First-principles data

Q: What does GGA-PBE give for GdCs$_7$O$_5$ [F-43m]?
A: The highest magnetic moment on any atom is 6.74 μB, the μ_0M_s is 0.15 T and the lowest energy among non-FM spin configurations, referenced to FM is 0.0 meV per magnetic atom.

Task: estimate the r2SCAN+U result for VMnCoO$_4$ [Cm].
Answer: highest magnetic moment on any atom 3.52 μB, μ_0M_s 0.93 T, absolute value of the spin polarization at E$_F$ 100 % and lowest energy among non-FM spin configurations, referenced to FM -25 meV per magnetic atom